DFT results

r2SCAN+rVV10 predicts that a (010) slab of Hf₂TiC₃ (Cmmm, #65) (13.5 Å film) (remark: doubtful: it includes the strain energy of another functional's geometry) has a surface energy of 2.11 J/m².
PBE predicts that a (100) slab of PtNiGeSi (Pmn2₁, #31) (3.6 Å film) (remark: doubtful: it includes the strain energy of another functional's geometry) has a surface energy of 1.06 J/m².
rev-vdW-DF2 predicts that a (110) slab of HfSnS₄ (Imma, #74) (5.1 Å film) (remark: doubtful: it includes the strain energy of another functional's geometry) has a surface energy of 0.54 J/m².
LDA predicts that the (10-10) surface of TiMoN2 (P-3m1) (4.9 Å film) has a surface energy of 2.35 J/m².
revPBE predicts that a (101̄0) slab of molybdenum phosphide (MoP) (P6₃/mmc, #194) (8.3 Å film) (remark: doubtful: it includes the strain energy of another functional's geometry) has a surface energy of 1.37 J/m².
PET-OMat-S (machine-learned potential) gives the (100) surface of CoNi2Si6 (Immm) (3.8 Å film) a surface energy of 1.38 J/m².
MS2 predicts that the (100) surface of stishovite (SiO2) (P42/mnm) (10.5 Å film) (remark: doubtful: it includes the strain energy of another functional's geometry) has a surface energy of 1.29 J/m². In the lab, SiO2 (phase not stated) shows a mean surface energy of 0.287 J/m².
PET-OMat-S+D3(BJ) (machine-learned potential) gives the (010) surface of Mg4Se3Te (Cm) (8.6 Å film) a surface energy of 0.52 J/m².